Task: estimate the DFT-PBE result for SbIn2Bi3 in P-6m2 (+3% biaxial strain in the (10-10) plane, other dimensions held).
Answer: mean nearest-neighbour distance 3.214 Å, shortest bond length from Sb to its first coordination sphere 3.227 Å and first-shell Sb bond distance (max.) 3.254 Å

Task: estimate the PBE+D3(BJ) result for TiSnNbS6 in #156 (+2% uniaxial strain along [11-20], other dimensions held).
Answer: mean nearest-neighbour distance 2.483 Å, shortest bond length from Sn to its first coordination sphere 2.525 Å and first-shell Sn bond distance (max.) 2.544 Å

Q: What does DFT-PBE give for MgCr4Se8 in R3m (on the lattice of MgCr4S8)?
A: The mean nearest-neighbour distance is 2.434 Å and the mean first-shell distance at the Se site is 2.471 Å.

Task: estimate the DFT-PBE result for FeCoC2 in #26 (on the lattice of FeCoB2) (remark: doubtful).
Answer: mean nearest-neighbour distance 1.843 Å and avg. NN distance at the C site (2 neighbors) 1.817 Å

Q: What does DFT-PBEsol give for ScIn3B3 in #160 (+4.5% biaxial strain in the (0001) plane, other dimensions held)?
A: The mean nearest-neighbour distance is 2.073 Å, the shortest bond length from In to its first coordination sphere is 2.323 Å and the first-shell In bond distance (max.) is 2.501 Å.

Q: What does DFT (r2SCAN) give for LaRh2As2 in #129 (+1.5% biaxial strain in the (001) plane, other dimensions held)?
A: The mean nearest-neighbour distance is 2.657 Å, the shortest bond length from As to its first coordination sphere is 2.475 Å and the first-shell As bond distance (max.) is 2.574 Å.

Task: estimate the DFT-PBE result for Ga2AlP3 in C222 (+3% biaxial strain in the (010) plane, other dimensions held).
Answer: mean nearest-neighbour distance 2.428 Å, shortest bond length from Al to its first coordination sphere 2.425 Å and first-shell Al bond distance (max.) 2.426 Å

Q: What does DFT (r2SCAN) give for Pb2Zn2SeTe3 in Pmmm (on the lattice of Pb2Sn2SeTe3)?
A: The mean nearest-neighbour distance is 3.094 Å and the avg. NN distance at the Zn site (6 neighbors) is 3.185 Å.